Computed values

[BEEF-vdW on rev-vdW-DF2 geometries] silanol-terminated (101) alpha-cristobalite SiO2 with 4.9 Q³ Si-OH sites per nm², ordered monolayer of the silanetriol C11H26O4Si (O-H* + R-Si(OH)3 → O-Si(OH)2R* + H2O, R = 11-hydroxyundecyl) (remark: not checked against measurements; the silanes aren't cross-linked; a small difference, which magnifies errors): energy change per molecule added on taking the packing density from 2.45 to 4.90 per nm² (negative if energy is released) = -1.1 eV
[r²SCAN] InGaZnO4 (amorphous, low density, 4.75 g/cm³), O atom (bonded to 1 In, 1 Ga and 1 Zn; 2.67 Å from the defect) at an O vacancy (charge 0; the missing O was bonded to 1 In and 2 Ga; nearest metals Ga at 1.5 Å, In at 1.9 Å, Ga at 2.7 Å, Zn at 3.2 Å and Zn at 3.3 Å) (remark: such values missed their lab check; a learned potential made the glass): ¹⁷O C_Q = 3.64 MHz, asymmetry parameter η of the electric field gradient tensor = 0.80
[r2SCAN on r2SCAN+rVV10 geometries] a-SiBCN containing 8 at.% H (Si28B24N54C8H10 cell), reaction Si-N + HF → Si-F + H-N of one molecule with one Si-N bond, at one representative 1.74 Å Si–N bond, attacked Si coordinated by 4 N, leaving N by 1 B and 2 Si at 116° and 121° to that bond (remark: barely checked against measurements; the glass is a bond-switching model; other bonds change too; this glass's gap and easiest reactions may be those of defects; probably about 0.2 eV too low, to judge by coupled cluster on molecules; the attacked bond doesn't fully break): ΔE‡ (relative to the separated gas molecule and glass) = 0.97 eV, activation energy relative to the molecule's lowest-energy state next to the bond = 0.69 eV
[HSE06 on r2SCAN+rVV10 geometries] bilayer of WSSe (S-W-Se from the bottom) on MoSSe (Se-Mo-S from the bottom) in AbA BcB stacking, stacking notation starts at the bottom, capitals mark anions, common in-plane lattice imposed on the layers (remark: not checked against measurements): vacuum-aligned VBM at Γ (upper-side vacuum) = -5.033 eV, fraction of the VBM probability density in layer 1 from the bottom = 40 %, fraction of the VBM probability density in layer 2 from the bottom = 60 %, energy of the conduction band bottom at K with the top-side vacuum level set to zero = -3.700 eV, share of the CBM partial charge density in layer 1 from the bottom = 100 %, share of the CBM partial charge density in layer 2 from the bottom = 0.00 %
[optB88-vdW//r2SCAN+rVV10] NH2/OH/NH-terminated amorphous Si2N2O (1.7, 3.4 and 3.4 groups/nm², respectively), reaction O-H* + BCl3 → O-BCl2* + HCl, 1.18 nm² surface unit cell (remark: not checked against measurements; its edge-sharing tetrahedra may be unusually reactive; one patch of a glass that a learned potential made; the slab has a lower form): reaction energy to the fully separated products, referenced to the separated reactants = -0.86 eV
[GGA-PBEsol] ZrO2:Ga (6.25 cat%) in the monoclinic P21/c phase with compensating V_O on 1.56% of sites, zero external stress, random alloy modelled by one Zr30Ga2O63 SQS (remark: not checked against measurements): relative energy with respect to the ferroelectric Pca2_1 phase = -45.5 meV per formula unit
[ωB97M-V//ωB97X-D3(BJ)] reaction GeHF⁺(g) → GeH⁺(g) + F(g) (remark: not checked against measurements): energy of dissociation at 0 K = 3.22 eV
[harmonic transition-state theory on r2SCAN+rVV10//rev-vdW-DF2] Ru(CH3C(CH)C(CH2)CH3)(CO)3* → Ru(CO)3* + CH3C(CH)C(CH2)CH3* on Ru(10-15) (remark: the same calculation in rev-vdW-DF2 missed its lab check on barriers): log10 k_fwd (s⁻¹) at 200 °C = 7.8, log10 k_fwd (s⁻¹) at 300 °C = 8.7, log10 k_fwd (s⁻¹) at 400 °C = 9.3, log10 of the reverse rate coefficient in s⁻¹ per surface site at 300 °C, for unit coverages of the reacting species = 6.5
[r2SCAN+rVV10 on rescaled r2SCAN geometries] iridium(IV) oxide (P4_2/mnm, No. 136), bound H–vacancy pair, with the vacancy on the Ir site, (remark: not checked against measurements): log10 of the vacancy concentration per host atom required to trap 50% of the H at 100 °C = -27.0, log10 of the vacancy concentration per host atom required to trap 50% of the H at 400 °C = -15.3, log10 of the vacancy concentration per host atom required to trap 50% of the H at 800 °C = -9.9
[scalar-relativistic r2SCAN] an isolated pair of neutral P and Bi atoms, lowest electronic state found, classical scattering by the repulsive part of the potential, P striking Bi at rest, by laboratory energy (remark: not checked against measurements): nuclear stopping cross section at 115 eV = 117 eV Å², nuclear stopping cross section at 344 eV = 213 eV Å², nuclear stopping cross section at 1148 eV = 378 eV Å², nuclear stopping cross section at 3445 eV = 570 eV Å²
[ωB97M-V//ωB97X-D3(BJ)] gaseous FeF(CO)3, name: tricarbonylfluoroiron (remark: not checked against measurements; a ground state's spin is unsure; spin-contaminated): vertical EA = 1.52 eV, adiabatic EA = 2.06 eV
[optB86b-vdW on r2SCAN geometries] iridium (Fm-3m, No. 225), Co solute (remark: the same calculation in r2SCAN missed its lab check on differences between solutes): equilibrium Ea for diffusion via vacancies, from the ground-state site = 4.08 eV
[optB88-vdW//r2SCAN+rVV10] pristine W(110), bis(cyclopentadienyl)ruthenium adsorbed, 1.13 nm² surface unit cell (remark: not checked against measurements; crowded by its periodic images; the adsorbed molecule has a nearly broken bond): E_ads of the molecule (negative = bound) = -2.67 eV
[r2SCAN with a full core hole] amorphous phase of In-Ga-Zn-O with 10:1:1 cation stoichiometry, O atom (neighbours Zn at 1.93 Å (which has 4 O), In at 2.01 Å (4 O), In at 2.08 Å (6 O)), no defects, quench #4, broadening = 1 eV, energy calibrated to expt. ZnO peak (remark: not checked against measurements; a learned potential made the glass): peak absorption cross section at the oxygen K edge (1st peak out of 4) = 0.91 Mb, σ_peak (O K-edge, 2nd of 4 peaks) = 0.86 Mb, O K-edge XANES peak cross-section (peak 3 of 4) = 0.63 Mb, σ_peak (O K-edge, peak 4 of 4) = 0.42 Mb
[transition-state theory on PBE0-D3(BJ) with Lindemann falloff] the gas-phase reaction SiF2(CH3)2 → SiF(CH2)(CH3) + HF (remark: the same calculation in ωB97M-V missed its lab check on main-group rates; the saddle lies below the separated products): base-10 logarithm of the reaction rate constant in s⁻¹ at 300 °C in N2 at 100 Pa = -18.7
[HSE] polar orthorhombic (Pca21) Hf0.5Zr0.5O2 with Al on 12.5% of the cation sites, Ce on 6.25% of the cation sites and compensating vacancies on 3.12% of the O sites, stress-free, one quasi-random Hf13Zr13Al4Ce2O62 cell (remark: not checked against measurements; the polar phase is strongly distorted; uncertain, as one strain is very soft): Hill bulk modulus, BH = 143 GPa, Hill average of the shear modulus, μH = 71 GPa
[r2SCAN+rVV10] bare TiN(100), reaction [C4H9O3P]H* + MoF6 → [C4H9O3P]MoF5* + HF at a full inhibitor layer of butylphosphonic acid (bound by BuPO3H2 → PC4H10O3* + ½ H2; 5.6 per nm²), 1.78 nm² cell (remark: not checked against measurements; from a constrained structure, not a true saddle; its electronic state is in doubt; the adsorbed precursor is ionized, so this holds only at about one per cell): Ea from the adsorbed state = 3.90 eV
[r2SCAN+rVV10] chlorinated (-111) facet of m-HfO2 carrying 9.2 Cl per square nanometre, ligand transfer Cl* + CH3COOH → CH3COO* + HCl, which hands CH3COO to a top Hf atom (originally bonded to 4 O and 3 Cl), surface unit cell of 1.31 nm² (remark: not checked against measurements; a far lower form of the product probably exists; includes the strain of a crowded layer): energy change from the separated reactants to the products as adsorbed, desorption not included = -0.26 eV
[r2SCAN+rVV10] Cr on Mo's site beside a vacancy of Se in free-standing monolayer 2H-MoSe2 (remark: not checked against measurements): E_bind (neutral pair from neutral constituents, positive = bound) = 0.31 eV
[transition-state theory on rev-vdW-DF2//r2SCAN+rVV10] Si(100)-(2×1):H, one H per surface dimer atom, reaction Si-H* + Hf(OMe)4 → Si-Hf(OMe)3* + MeOH (ligand exchange on a hydrogen-ended surface), surface cell area 1.18 nm² (remark: not checked against measurements; the products lie above the transition state): log10 of the rate constant in s⁻¹ from the adsorbed state at 100 °C = -1.1, log10 of the rate constant in s⁻¹ from the adsorbed state at 200 °C = 1.8, log10 of the rate constant in s⁻¹ from the adsorbed state at 300 °C = 3.8, log10 of the rate constant in s⁻¹ from the adsorbed state at 400 °C = 5.1
[HSE06+rVV10 on r2SCAN+rVV10 geometries] one Mo atom on free-standing graphene with a divacancy whose 4 rim atoms are replaced by N and O in turn (remark: not checked against measurements; leaving the opening costs more): penetration barrier through the sheet from the landing site = 0.10 eV
[rev-vdW-DF2] reaction AlH3(N(CH3)3)* → AlH3* + N(CH3)3* on Al-terminated RuAl(100) precovered with 14.9 Al per nm², 1.07 nm² surface supercell (remark: this method missed its lab check on clean surfaces' barriers; the barrier may be far too high, as the path may not begin at the reactant's lowest pose; the layer is metastable; only an estimate, as no saddle converged): apparent activation energy relative to the gas-phase reactant = -0.44 eV, transition-state energy relative to that on the clean surface, both referenced to the gas phase = 0.91 eV
[PBE0-D3(BJ)//ωB97X-D3(BJ)] gas-phase ion-pair formation e⁻ + TiCpMe3 → TiCpMe2⁺ + CH3⁻ + e⁻ (remark: not checked against measurements): thermodynamic energy threshold E_thr at 0 K = 8.98 eV
[RPBE-D3//r2SCAN+rVV10] SiH4 on non-crystalline Si3N4 with surface densities of 4.3 NH2 and 4.3 NH per nm², adsorbed as the whole molecule, 0.86 per square nanometre (remark: not checked against measurements; one small patch, and a learned potential made the glass; the surface is metastable, as it has a lower form): adsorbate binding energy Eb (more negative = stronger binding) = -0.39 eV